Calculated properties

- am-InGaZnO4, O atom (bonded to 2 In and 1 Ga; 2.96 Å from the defect) at an O vacancy holding one H (charge -1; as H on metal; the missing O was bonded to 2 In, 1 Ga and 1 Zn; nearest metals In at 1.6 Å, In at 2.0 Å, Zn at 2.2 Å, Ga at 3.3 Å and Ga at 3.4 Å): r²SCAN (remark: such values missed their lab check; a learned potential made the glass; metals trap two of the electrons, and in HSE06 such forms are almost never as stable as charge +1) quadrupole coupling C_Q of ¹⁷O 6.07 MHz, field-gradient asymmetry η 0.33
- amorphous In-Ga-Zn oxide (In:Ga:Zn = 4:2:3), O atom (bonded to 4 In at 2.13 to 2.39 Å), defect-free, quenched sample 3: r²SCAN (remark: such values missed their lab check; a learned potential made the glass) quadrupole coupling C_Q of ¹⁷O 3.20 MHz, field-gradient asymmetry η 0.41
- amorphous In-Ga-Zn oxide (In:Ga:Zn = 3:1:2), O atom (bonded to 1 In and 2 Ga; 2.75 Å from the defect) at an O vacancy holding one H (charge +1; as H on metal; the missing O was bonded to 2 In and 1 Ga; nearest metals Ga at 1.8 Å, In at 2.2 Å, In at 2.4 Å, Ga at 3.4 Å and Zn at 3.5 Å): LAK on r2SCAN geometries (remark: such values missed their lab check; a learned potential made the glass) quadrupole coupling C_Q of ¹⁷O 4.01 MHz
- amorphous In-Ga-Zn-O (In:Ga:Zn = 1:2:1), O atom (bonded to 2 Ga; 3.40 Å from the defect) at interstitial H (charge -1; as a hydroxyl; nearest metals Ga at 2.3 Å, Zn at 2.3 Å, In at 2.6 Å, Ga at 2.8 Å and Ga at 3.0 Å): HSE06 on r2SCAN geometries (remark: such values missed their lab check; a learned potential made the glass; it may ionize in a larger cell; metals trap two of the electrons, and in HSE06 such forms are almost never as stable as charge +1) quadrupole coupling C_Q of ¹⁷O -5.80 MHz
- amorphous In-Ga-Zn-O (In:Ga:Zn = 10:1:1), O atom (bonded to 3 In and 1 Ga at 1.99 to 2.58 Å), quenched structure 3, no defects: r²SCAN (remark: such values missed their lab check; a learned potential made the glass) quadrupole coupling C_Q of ¹⁷O 2.51 MHz, field-gradient asymmetry η 0.51
- amorphous In-Ga-Zn-O (In:Ga:Zn = 2:1:1), O atom (bonded to 1 In, 1 Ga and 1 Zn; 3.98 Å from the defect) at an O vacancy (charge +2; the missing O was bonded to 2 In and 2 Zn; nearest metals Zn at 1.8 Å, Zn at 2.1 Å, In at 2.3 Å, In at 2.7 Å and Ga at 3.3 Å): r²SCAN (remark: such values missed their lab check; a learned potential made the glass; includes a lasting rearrangement of the glass) quadrupole coupling C_Q of ¹⁷O 4.21 MHz, field-gradient asymmetry η 0.68
- amorphous In-Ga-Zn-O (In:Ga:Zn = 3:2:1), O atom (bonded to 1 In and 2 Ga at 1.85 to 2.09 Å), quenched structure 1, no defects: LAK on r2SCAN geometries (remark: such values missed their lab check; a learned potential made the glass) quadrupole coupling C_Q of ¹⁷O 3.81 MHz